Computed values

FrNH2 (space group P21/m, No. 11)
functional: r²SCAN
volume: 19.2 Å³ per atom

InCrF3 (space group C2/m, No. 12)
functional: r2SCAN+U+rVV10
elastic constant (C11): 45.0 GPa
elastic constant (C12): 13.8 GPa
elastic constant (C13): 16.6 GPa
elastic constant (C22): 115 GPa
elastic constant (C23): 21.5 GPa
elastic constant (C33): 37.5 GPa